Calculated properties

Calculations on ScHf3Pt4 in Pm with r²SCAN yield a ħω_p of 3.26 eV, a Fermi velocity vF (rms) of 3.18 ×10⁵ m/s, a resistivity–mean free path product (ρλ) of 16.3 ×10⁻¹⁶ Ω m², a plasma frequency along the direction where it is lowest of 3.13 eV, a maximum Drude plasma frequency of 3.47 eV and an electrical resistivity times electron mean free path (ρ·λ) for transport along the best axis of 14.7 ×10⁻¹⁶ Ω m².
Calculations on tetragonal Zr6AlSn in P4/mmm with r²SCAN yield a ħω_p of 3.02 eV, a Fermi velocity vF (rms) of 3.04 ×10⁵ m/s, a resistivity–mean free path product (ρλ) of 18.3 ×10⁻¹⁶ Ω m², a plasma frequency along the direction where it is lowest of 2.88 eV, a maximum Drude plasma frequency of 3.10 eV and an electrical resistivity times electron mean free path (ρ·λ) for transport along the best axis of 17.8 ×10⁻¹⁶ Ω m².
Calculations on monoclinic Mg8Pt2Au in C2/m with r²SCAN yield a ħω_p of 5.97 eV, a Fermi velocity vF (rms) of 8.74 ×10⁵ m/s, a resistivity–mean free path product (ρλ) of 12.7 ×10⁻¹⁶ Ω m², a plasma frequency along the direction where it is lowest of 5.30 eV, a maximum Drude plasma frequency of 6.35 eV and an electrical resistivity times electron mean free path (ρ·λ) for transport along the best axis of 11.3 ×10⁻¹⁶ Ω m².
With r2SCAN+rVV10, we obtain for monoclinic K4AgPu3S8 in C2/m a ħω_p of 0.33 eV, a Fermi velocity vF (rms) of 0.45 ×10⁵ m/s, a resistivity–mean free path product (ρλ) of 233 ×10⁻¹⁶ Ω m², a plasma frequency along the direction where it is lowest of 0.06 eV, a maximum Drude plasma frequency of 0.43 eV and an electrical resistivity times electron mean free path (ρ·λ) for transport along the best axis of 148 ×10⁻¹⁶ Ω m².
Calculations on trigonal Ba3PaZr2O9 in P-3m1 with r²SCAN yield a ħω_p of 0.56 eV, a Fermi velocity vF (rms) of 1.13 ×10⁵ m/s, a resistivity–mean free path product (ρλ) of 258 ×10⁻¹⁶ Ω m² and a spin polarization of the current of 60 %.
With r²SCAN, we obtain for tetragonal Au2Zn in I4/mmm a ħω_p of 8.55 eV, a Fermi velocity vF (rms) of 13.4 ×10⁵ m/s, a resistivity–mean free path product (ρλ) of 9.22 ×10⁻¹⁶ Ω m², a plasma frequency along the direction where it is lowest of 8.51 eV, a maximum Drude plasma frequency of 8.62 eV and an electrical resistivity times electron mean free path (ρ·λ) for transport along the best axis of 9.13 ×10⁻¹⁶ Ω m².
With r²SCAN, we obtain for Nb2Ni3Ir3 in Pmmm a ħω_p of 3.59 eV, a Fermi velocity vF (rms) of 4.11 ×10⁵ m/s, a resistivity–mean free path product (ρλ) of 18.6 ×10⁻¹⁶ Ω m², a plasma frequency along the direction where it is lowest of 3.41 eV, a maximum Drude plasma frequency of 3.70 eV and an electrical resistivity times electron mean free path (ρ·λ) for transport along the best axis of 17.2 ×10⁻¹⁶ Ω m².
Calculations on cubic SrCaZnSn in F-43m with r²SCAN yield a ħω_p of 0.53 eV, a Fermi velocity vF (rms) of 3.04 ×10⁵ m/s and a resistivity–mean free path product (ρλ) of 604 ×10⁻¹⁶ Ω m².
Calculations on hexagonal Cr4GeAsN2 in P-6m2 with r²SCAN yield a ħω_p of 2.41 eV, a Fermi velocity vF (rms) of 4.35 ×10⁵ m/s, a resistivity–mean free path product (ρλ) of 38.1 ×10⁻¹⁶ Ω m², a plasma frequency along the direction where it is lowest of 0.89 eV, a maximum Drude plasma frequency of 2.88 eV and an electrical resistivity times electron mean free path (ρ·λ) for transport along the best axis of 26.6 ×10⁻¹⁶ Ω m².
Calculations on monoclinic NiRh2Se4 in C2/m with r²SCAN yield a ħω_p of 1.33 eV, a Fermi velocity vF (rms) of 1.96 ×10⁵ m/s, a resistivity–mean free path product (ρλ) of 59.5 ×10⁻¹⁶ Ω m², a plasma frequency along the direction where it is lowest of 1.20 eV, a maximum Drude plasma frequency of 1.54 eV and an electrical resistivity times electron mean free path (ρ·λ) for transport along the best axis of 46.6 ×10⁻¹⁶ Ω m².
Calculations on tetragonal MgRu4Sn3 in I4/mmm with r²SCAN yield a ħω_p of 5.56 eV, a Fermi velocity vF (rms) of 8.18 ×10⁵ m/s, a resistivity–mean free path product (ρλ) of 13.2 ×10⁻¹⁶ Ω m², a plasma frequency along the direction where it is lowest of 5.26 eV, a maximum Drude plasma frequency of 5.70 eV and an electrical resistivity times electron mean free path (ρ·λ) for transport along the best axis of 12.5 ×10⁻¹⁶ Ω m².
Calculations on tetragonal YZr2Pd9 in P4/mmm with r²SCAN yield a ħω_p of 3.57 eV, a Fermi velocity vF (rms) of 8.57 ×10⁵ m/s, a resistivity–mean free path product (ρλ) of 34.2 ×10⁻¹⁶ Ω m², a plasma frequency along the direction where it is lowest of 3.34 eV, a maximum Drude plasma frequency of 3.67 eV and an electrical resistivity times electron mean free path (ρ·λ) for transport along the best axis of 31.5 ×10⁻¹⁶ Ω m².
Calculations on Au3ZnGa in P21/m with r²SCAN yield a ħω_p of 6.55 eV, a Fermi velocity vF (rms) of 10.8 ×10⁵ m/s, a resistivity–mean free path product (ρλ) of 13.0 ×10⁻¹⁶ Ω m², a plasma frequency along the direction where it is lowest of 5.54 eV, a maximum Drude plasma frequency of 7.99 eV and an electrical resistivity times electron mean free path (ρ·λ) for transport along the best axis of 9.19 ×10⁻¹⁶ Ω m².
With r²SCAN, we obtain for hexagonal Mg3In5Ga3 in P-62m a ħω_p of 6.64 eV, a Fermi velocity vF (rms) of 9.56 ×10⁵ m/s, a resistivity–mean free path product (ρλ) of 11.5 ×10⁻¹⁶ Ω m², a plasma frequency along the direction where it is lowest of 6.20 eV, a maximum Drude plasma frequency of 7.43 eV and an electrical resistivity times electron mean free path (ρ·λ) for transport along the best axis of 9.12 ×10⁻¹⁶ Ω m².
With r2SCAN+rVV10, we obtain for K7AuH5 in Cmcm a ħω_p of 1.75 eV, a Fermi velocity vF (rms) of 3.13 ×10⁵ m/s, a resistivity–mean free path product (ρλ) of 54.6 ×10⁻¹⁶ Ω m², a plasma frequency along the direction where it is lowest of 0.48 eV, a maximum Drude plasma frequency of 2.23 eV and an electrical resistivity times electron mean free path (ρ·λ) for transport along the best axis of 31.6 ×10⁻¹⁶ Ω m².
Calculations on MgSi in Cmcm with r²SCAN yield a ħω_p of 5.28 eV, a Fermi velocity vF (rms) of 8.43 ×10⁵ m/s, a resistivity–mean free path product (ρλ) of 16.2 ×10⁻¹⁶ Ω m², a plasma frequency along the direction where it is lowest of 3.72 eV, a maximum Drude plasma frequency of 6.53 eV and an electrical resistivity times electron mean free path (ρ·λ) for transport along the best axis of 12.0 ×10⁻¹⁶ Ω m².
With r²SCAN, we obtain for Y2Mn2Co15 in R-3m a ħω_p of 3.58 eV, a Fermi velocity vF (rms) of 3.47 ×10⁵ m/s, a resistivity–mean free path product (ρλ) of 18.3 ×10⁻¹⁶ Ω m², a plasma frequency along the direction where it is lowest of 3.55 eV, a maximum Drude plasma frequency of 3.60 eV and an electrical resistivity times electron mean free path (ρ·λ) for transport along the best axis of 18.1 ×10⁻¹⁶ Ω m².
Calculations on cubic hafnium in Im-3m with r²SCAN yield a ħω_p of 6.34 eV, a Fermi velocity vF (rms) of 4.35 ×10⁵ m/s and a resistivity–mean free path product (ρλ) of 5.57 ×10⁻¹⁶ Ω m².
With r²SCAN, we obtain for tetragonal SmIr2Ge2 in P4/nmm a ħω_p of 4.00 eV, a Fermi velocity vF (rms) of 4.87 ×10⁵ m/s, a resistivity–mean free path product (ρλ) of 16.2 ×10⁻¹⁶ Ω m², a plasma frequency along the direction where it is lowest of 2.14 eV, a maximum Drude plasma frequency of 4.66 eV and an electrical resistivity times electron mean free path (ρ·λ) for transport along the best axis of 12.2 ×10⁻¹⁶ Ω m².
Calculations on Ba8PtP2 in C2/m with r²SCAN yield a ħω_p of 0.81 eV, a Fermi velocity vF (rms) of 1.68 ×10⁵ m/s, a resistivity–mean free path product (ρλ) of 137 ×10⁻¹⁶ Ω m², a plasma frequency along the direction where it is lowest of 0.68 eV, a maximum Drude plasma frequency of 0.96 eV and an electrical resistivity times electron mean free path (ρ·λ) for transport along the best axis of 112 ×10⁻¹⁶ Ω m².
Calculations on tetragonal TaMn2Pd9 in P4/mmm with r²SCAN yield a ħω_p of 3.63 eV, a Fermi velocity vF (rms) of 3.82 ×10⁵ m/s, a resistivity–mean free path product (ρλ) of 16.4 ×10⁻¹⁶ Ω m², a plasma frequency along the direction where it is lowest of 2.15 eV, a maximum Drude plasma frequency of 4.18 eV and an electrical resistivity times electron mean free path (ρ·λ) for transport along the best axis of 13.0 ×10⁻¹⁶ Ω m².
Calculations on tetragonal CsNaN4 in I4_1/amd with r²SCAN yield a ħω_p of 1.91 eV, a Fermi velocity vF (rms) of 3.06 ×10⁵ m/s, a resistivity–mean free path product (ρλ) of 45.6 ×10⁻¹⁶ Ω m², a plasma frequency along the direction where it is lowest of 1.02 eV, a maximum Drude plasma frequency of 2.22 eV and an electrical resistivity times electron mean free path (ρ·λ) for transport along the best axis of 34.4 ×10⁻¹⁶ Ω m².
Calculations on Pu in P63/mmc with r²SCAN yield a ħω_p of 2.16 eV, a Fermi velocity vF (rms) of 1.44 ×10⁵ m/s, a resistivity–mean free path product (ρλ) of 17.5 ×10⁻¹⁶ Ω m², a plasma frequency along the direction where it is lowest of 1.92 eV, a maximum Drude plasma frequency of 2.58 eV and an electrical resistivity times electron mean free path (ρ·λ) for transport along the best axis of 13.4 ×10⁻¹⁶ Ω m².
Calculations on orthorhombic Rh3PdGa4 in Pmmm with r²SCAN yield a ħω_p of 5.06 eV, a Fermi velocity vF (rms) of 4.74 ×10⁵ m/s, a resistivity–mean free path product (ρλ) of 11.7 ×10⁻¹⁶ Ω m², a plasma frequency along the direction where it is lowest of 4.71 eV, a maximum Drude plasma frequency of 5.44 eV and an electrical resistivity times electron mean free path (ρ·λ) for transport along the best axis of 9.87 ×10⁻¹⁶ Ω m².